First-principles data

[r2SCAN+rVV10] Ni(111) slab with an adatom, added Ni atom (originally bonded to 3 Ni) carrying 2 CO, 1.30 nm² slab cell: net Bader charge on the Ni atom = 0.58 e, total net charge on the ligands (Bader) = -1.29 e, displacement of the Ni atom toward the vacuum = 0.07 Å, shortest Ni-surface bond distance, d_min = 2.29 Å, number of bonds anchoring the nickel atom to the surface that remain = 3